Simulation summary

- Y3Au2 intermetallic (P4/mbm), (100) facet, 8.0 Å film: MACE-MPA-0 (machine-learned potential) surface energy γ 0.92 J/m²
- tungsten molybdenum sulfide WMoS4 (C2/m), freestanding sheet, 1 layer: PET-MAD-S 1.6+D3(BJ) (machine-learned potential) cleavage energy 0.48 J/m²